Simulation summary

crystal & space group & theory & bulk modulus [GPa] \\
\hline
SrPd2Sn2 & C2/m & MACE-MPA-0 (machine-learned potential) & 55 \\
Sr2AuZn & R3m & PET-OMat-S (machine-learned potential) & 19 \\